Computed values

Compound; Symmetry; Case; Theory; Remark; Result
MgCdCl2Br2; Cm; sheet, 2 layers; PBE+D3(BJ); -; cleavage energy 0.2 J/m²
CaSb2; -; (010)-cut slab, about 9 Å thick; LDA; -; work function φ 4.0 eV
CsCaCl3; Cmmm; Cd at the Ca position (CdCa), under -1.5% of biaxial strain in the (110) plane (on the ordered crystal's own axes), 1 in 6; PBE; -; energy of substitution 4.0 eV
Zn2CdS3; Cmc21; -; PBEsol; doubtful: it includes the strain energy of another functional's geometry; enthalpy of mixing ΔH_mix from the P63mc end members CdS and ZnS 2.824 meV atom⁻¹